Simulation summary

Formula, Symmetry, Case, Theory, Remark, Result
CuAl2, I4/mcm, "randomly placed interstitial N atoms, 2.9 per 100 lattice sites", r²SCAN on PBEsol geometries, -, approximate percentage of the projected density of states at EF on Cu atoms 54 %; approximate percentage of the projected density of states at EF on Al atoms 43 %; approximate percentage of the projected density of states at EF on N atoms 3 %
titanium monocarbide, Fm3̄m, "randomly placed H atoms on C sites, 5.8 defects per 100 lattice sites, i.e. 12% of the C sublattice", r²SCAN on PBEsol geometries, -, approximate percentage of the projected density of states at EF on Ti atoms 89 %; approximate percentage of the projected density of states at EF on C atoms 11 %; approximate percentage of the projected density of states at EF on H atoms 0.0 %
Ir₈₀N₂₀ in amorphous form, -, liquid-quenched, r²SCAN on PBEsol geometries, some light atoms bonded to each other; a learned potential made the glass, rough fraction of the site-projected N(EF) on Ir sites 96 %; rough fraction of the site-projected N(EF) on N sites 4 %
hafnium mononitride, Fm3̄m, "randomly placed N vacancies, 5.8 defects per 100 lattice sites, i.e. 12% of the N sublattice", r²SCAN on PBEsol geometries, -, approximate percentage of the projected density of states at EF on Hf atoms 85 %; approximate percentage of the projected density of states at EF on N atoms 15 %
TiSi2, Fddd, "randomly placed interstitial H atoms, 6.2 per 100 lattice sites", r²SCAN on PBEsol geometries, -, approximate percentage of the projected density of states at EF on Ti atoms 83 %; approximate percentage of the projected density of states at EF on Si atoms 17 %; approximate percentage of the projected density of states at EF on H atoms 0.0 %
vanadium trialuminide, I4/mmm, "antisite disorder, D0₂₂ structure, long-range order parameter S = 0.75, with 1 for perfect order and 0 for a random alloy", r²SCAN on PBEsol geometries, "run without spin, though such a defect may be magnetic", approximate percentage of the projected density of states at EF on Al atoms 11 %; approximate percentage of the projected density of states at EF on V atoms 89 %
Rh₈₀N₂₀ in amorphous form, -, liquid-quenched, r²SCAN on PBEsol geometries, some light atoms bonded to each other; a learned potential made the glass, rough fraction of the site-projected N(EF) on Rh sites 98 %; rough fraction of the site-projected N(EF) on N sites 2 %
tantalum mononitride, Fm3̄m, "randomly placed Ta vacancies, 2.9 defects per 100 lattice sites, i.e. 6% of the Ta sublattice", r²SCAN on PBEsol geometries, the perfect host distorts too, approximate percentage of the projected density of states at EF on Ta atoms 86 %; approximate percentage of the projected density of states at EF on N atoms 14 %
Cu, Fm-3m, "randomly placed Al atoms on Cu sites, 2.9 per 100 lattice sites", r²SCAN on PBEsol geometries, -, approximate percentage of the projected density of states at EF on Cu atoms 99 %; approximate percentage of the projected density of states at EF on Al atoms 1 %
zirconium trialuminide, I4/mmm, "antisite disorder, D0_23 structure, long-range order parameter S = 0.49 (1 = ordered, 0 = random)", r²SCAN on PBEsol geometries, "a cell changed shape, which a film might not allow", approximate percentage of the projected density of states at EF on Zr atoms 73 %; approximate percentage of the projected density of states at EF on Al atoms 27 %
metallic rhodium, Fm3̄m, "randomly placed interstitial B atoms, 5.8 defects per 100 lattice sites", r²SCAN on PBEsol geometries, -, approximate percentage of the projected density of states at EF on Rh atoms 100 %; approximate percentage of the projected density of states at EF on B atoms 0.0 %
Ru, P63/mmc, "randomly placed Al atoms on Ru sites, 12.0 per 100 lattice sites", r²SCAN on PBEsol geometries, -, approximate percentage of the projected density of states at EF on Ru atoms 100 %; approximate percentage of the projected density of states at EF on Al atoms 0.0 %
IrAl, Pm-3m, "randomly placed Cu atoms on Al sites, 2.8 per 100 lattice sites, or 6% of the Al sites", r²SCAN on PBEsol geometries, -, approximate percentage of the projected density of states at EF on Ir atoms 94 %; approximate percentage of the projected density of states at EF on Al atoms 1 %; approximate percentage of the projected density of states at EF on Cu atoms 5 %
Ru₈₀Si₂₀ in amorphous form, -, liquid-quenched, r²SCAN on PBEsol geometries, a learned potential made the glass, rough fraction of the site-projected N(EF) on Ru sites 99 %; rough fraction of the site-projected N(EF) on Si sites 1 %
tungsten silicide, I4/mmm, "randomly placed interstitial H atoms, 12.2 defects per 100 lattice sites", r²SCAN on PBEsol geometries, -, approximate percentage of the projected density of states at EF on W atoms 67 %; approximate percentage of the projected density of states at EF on Si atoms 33 %; approximate percentage of the projected density of states at EF on H atoms 0.0 %
Al₃Li, Pm3̄m, "antisite disorder, long-range order parameter S = 0.74, with 1 fully ordered and 0 fully disordered", r²SCAN on PBEsol geometries, -, approximate percentage of the projected density of states at EF on Li atoms 14 %; approximate percentage of the projected density of states at EF on Al atoms 86 %
ditungsten nitride, I4₁/amd, "randomly placed W vacancies, 6.2 defects per 100 lattice sites, i.e. 9% of the W sublattice", r²SCAN on PBEsol geometries, -, approximate percentage of the projected density of states at EF on W atoms 93 %; approximate percentage of the projected density of states at EF on N atoms 7 %
platinum monosilicide, Pnma, "randomly placed Si vacancies, 6.0 defects per 100 lattice sites, i.e. 12% of the Si sublattice", r²SCAN on PBEsol geometries, "the perfect host distorts too; a cell changed shape, which a film might not allow", approximate percentage of the projected density of states at EF on Si atoms 18 %; approximate percentage of the projected density of states at EF on Pt atoms 82 %
scandium trialuminide, Pm3̄m, "randomly placed interstitial C atoms, 2.9 defects per 100 lattice sites", r²SCAN on PBEsol geometries, -, approximate percentage of the projected density of states at EF on Sc atoms 66 %; approximate percentage of the projected density of states at EF on Al atoms 32 %; approximate percentage of the projected density of states at EF on C atoms 2 %
PdSi in amorphous form, -, liquid-quenched, r²SCAN on PBEsol geometries, a learned potential made the glass, rough fraction of the site-projected N(EF) on Pd sites 74 %; rough fraction of the site-projected N(EF) on Si sites 26 %
Al₃Hf, I4/mmm, "antisite disorder, D0₂₂ structure, long-range order parameter S = 0.00, with 1 for perfect order and 0 for a random alloy", r²SCAN on PBEsol geometries, "a cell changed shape, which a film might not allow", approximate percentage of the projected density of states at EF on Hf atoms 74 %; approximate percentage of the projected density of states at EF on Al atoms 26 %
Mo₃Al, Pm3̄n, "randomly placed Al atoms on Mo sites, 12.0 defects per 100 lattice sites, i.e. 16% of the Mo sublattice", r²SCAN on PBEsol geometries, -, approximate percentage of the projected density of states at EF on Al atoms 2 %; approximate percentage of the projected density of states at EF on Mo atoms 98 %
Mo₈₀P₂₀ in amorphous form, -, liquid-quenched, r²SCAN on PBEsol geometries, a learned potential made the glass, rough fraction of the site-projected N(EF) on Mo sites 98 %; rough fraction of the site-projected N(EF) on P sites 2 %
RhAl, Pm-3m, "randomly placed Rh vacancies, 6.1 per 100 lattice sites, or 12% of the Rh sites", r²SCAN on PBEsol geometries, -, approximate percentage of the projected density of states at EF on Rh atoms 92 %; approximate percentage of the projected density of states at EF on Al atoms 8 %
calcium disilicide, R3̄m, "randomly placed Si vacancies, 6.1 defects per 100 lattice sites, i.e. 9% of the Si sublattice", r²SCAN on PBEsol geometries, -, approximate percentage of the projected density of states at EF on Ca atoms 36 %; approximate percentage of the projected density of states at EF on Si atoms 64 %
Ta₂N in amorphous form, -, liquid-quenched, r²SCAN on PBEsol geometries, a learned potential made the glass, rough fraction of the site-projected N(EF) on Ta sites 94 %; rough fraction of the site-projected N(EF) on N sites 6 %
NbSi2, P6222, "randomly placed Nb vacancies, 12.2 per 100 lattice sites, or 37% of the Nb sites", r²SCAN on PBEsol geometries, -, approximate percentage of the projected density of states at EF on Nb atoms 66 %; approximate percentage of the projected density of states at EF on Si atoms 34 %
dinickel silicide, Pnma, "randomly placed Ni vacancies, 6.2 defects per 100 lattice sites, i.e. 9% of the Ni sublattice", r²SCAN on PBEsol geometries, -, approximate percentage of the projected density of states at EF on Si atoms 8 %; approximate percentage of the projected density of states at EF on Ni atoms 92 %
Cu₈₀O₂₀ in amorphous form, -, liquid-quenched, r²SCAN on PBEsol geometries, a learned potential made the glass, rough fraction of the site-projected N(EF) on Cu sites 85 %; rough fraction of the site-projected N(EF) on O sites 15 %
Re₂Al, I4/mmm, "antisite disorder, long-range order parameter S = 0.74, with 1 fully ordered and 0 fully disordered", r²SCAN on PBEsol geometries, "a cell changed shape, which a film might not allow", approximate percentage of the projected density of states at EF on Al atoms 1 %; approximate percentage of the projected density of states at EF on Re atoms 99 %
zirconium mononitride, Fm3̄m, "randomly placed Zr vacancies, 5.8 defects per 100 lattice sites, i.e. 12% of the Zr sublattice", r²SCAN on PBEsol geometries, -, approximate percentage of the projected density of states at EF on Zr atoms 81 %; approximate percentage of the projected density of states at EF on N atoms 19 %
iridium monosilicide, Pnma, "randomly placed interstitial O atoms, 3.0 defects per 100 lattice sites", r²SCAN on PBEsol geometries, -, approximate percentage of the projected density of states at EF on Si atoms 10 %; approximate percentage of the projected density of states at EF on Ir atoms 87 %; approximate percentage of the projected density of states at EF on O atoms 3 %